DFT-r2SCAN gives Hf incorporated on the Sc sublattice (next to 12 Co, 1 Sc and 3 Zr) in rhombohedral Sc3ZrCo8 (space group R3m) (1-in-9 replacement) a substitutional energy of -0.07 eV.